We ran r²SCAN+rVV10 on SiHCl3 adsorbed on the (0001) face of β-Si3N4 carrying 6.0 × 10¹⁴ cm⁻² OH and 6.0 × 10¹⁴ cm⁻² NH (coverage 0.67 per nm², intact) (remark: the surface is metastable, as it has a lower form) and found that its q_ads (Bader, net) is 0.02 e and its vacuum level shift upon adsorption is 0.01 eV.

When O3 on the clean bixbyite In2O3(111) surface (coverage 0.56 per nm², intact) is calculated with r²SCAN+rVV10 (remark: the program warned about an electronic state; at best metastable, as a reacted form is lower in r2SCAN+rVV10), the q_ads (Bader, net) is -0.77 e, the vacuum level shift upon adsorption is 0.11 eV and the unsigned net spin moment of the adsorbate by Hirshfeld population analysis is 0.94 μ_B.